First-principles data

[LDA] Y2ZnGeO6 (space group R-3, No. 148): effective mass of electrons = 0.54 m_e
[r2SCAN+D3(BJ)] Zr2SnPtS8 (space group P3m1, No. 156): effective mass of electrons = 0.63 m_e
[r²SCAN] Mg2Zn4Se5Te (space group P3m1, No. 156): effective mass of electrons = 0.16 m_e
[r²SCAN] RbCu3Se2 (space group P-3m1): effective mass of electrons = 0.45 m_e
[r2SCAN+rVV10] Ge2BiSbTe5 (space group R3m, No. 160) (remark: doubtful: the gap is so narrow that the bands may be inverted): effective mass of electrons = 0.31 m_e
[PBEsol+D3(BJ)] Sr2IrH5 (space group I4mm, No. 107): effective mass of electrons = 0.58 m_e
[PBEsol] RbInBr3 (space group Imm2): effective mass of electrons = 1.09 m_e
[r²SCAN] HgZnS2 (space group P3m1, No. 156): effective mass of electrons = 0.10 m_e
[LDA] InGaS2Te (space group Cc, No. 9): effective mass of electrons = 0.21 m_e
[MS-B86bl] KTlSeS (space group Ima2, No. 46): effective mass of electrons = 0.33 m_e
[LDA] CsIn4I5 (space group I4/m, No. 87): effective mass of electrons = 0.40 m_e
[PBEsol] Mg2Zn3SSe4 (space group R3m, No. 160): effective mass of electrons = 0.13 m_e
[mBEEF] Ga2AlP2As (space group Imm2, No. 44) (remark: doubtful): effective mass of electrons = 0.36 m_e
[PBEsol] AgIrS2 (space group R-3m, No. 166) (remark: doubtful: the gap is so narrow that the bands may be inverted): effective mass of electrons = 0.28 m_e
[SCAN+rVV10] Cs2ThCl4IBr (space group Cm, No. 8) (remark: doubtful): effective mass of electrons = 8.72 m_e
[PBEsol] SrBaNI (space group P63mc, No. 186): effective mass of electrons = 0.67 m_e
[rSCAN] LiScTe2 (space group P-3m1, No. 164): effective mass of electrons = 0.58 m_e
[PBEsol] SrYAuSeTe2 (space group Cmcm, No. 63) (remark: doubtful): effective mass of electrons = 0.55 m_e
[r²SCAN] CdZn7S4Se4 (space group P3m1): effective mass of electrons = 0.16 m_e
[HLE16] RbAgAu2Se2 (space group C2/m, No. 12): effective mass of electrons = 0.82 m_e
[LDA] Al2CTe (space group I-42d): effective mass of electrons = 0.29 m_e
[r²SCAN] CaInAlS4 (space group Cmcm): effective mass of electrons = 0.30 m_e
[PBEsol] HgAs2S4 (space group C2/m, No. 12): effective mass of electrons = 0.32 m_e
[HSE06] KBa2InBr6 (space group R3): effective mass of electrons = 1.12 m_e
[AK13] SrAl2C2 (space group P-3m1, No. 164): effective mass of electrons = 0.40 m_e
[LDA] Ba5SrS2Se4 (space group C2/m) (remark: doubtful): effective mass of electrons = 0.38 m_e
[LDA] RbMg4Sb3 (space group P4/mmm): effective mass of electrons = 0.36 m_e
[r2SCAN+D3(BJ)] AlZn2SbSO5 (space group P1): effective mass of electrons = 0.26 m_e
[TASK] MgTl2SiTe4 (space group I-42m): effective mass of electrons = 0.46 m_e
[PBEsol] K2SnZn2Te4 (space group C2/m, No. 12) (remark: doubtful): effective mass of electrons = 0.43 m_e
[r²SCAN] InGa3Al2P6 (space group P3m1, No. 156): effective mass of electrons = 0.20 m_e
[PBEsol] Ba2CdH6 (space group Fm-3m, No. 225): effective mass of electrons = 0.37 m_e